First-principles data

| Formula | System | Functional | Remark | Si-O distance at the transition state (a bond that the reaction forms) [Å] | Cl-H distance at the transition state (a bond that the reaction forms) [Å] | Scissile O–H bond length in the transition structure [Å] | Scissile Si–Cl bond length in the transition structure [Å] |
|---|---|---|---|---|---|---|---|
| β-Si3N4(0001) with 6.0 NH2 and 6.0 NH per nm² | etch step (*N)2(*NH)SiCl + H2O(g) → (*N)2(*NH)Si(OH) + HCl(g) (H2O replacing Cl), 1.50 nm² cell | r2SCAN+rVV10 | the saddle may be that of another motion | 3.03 | 2.06 | 0.99 | 3.77 |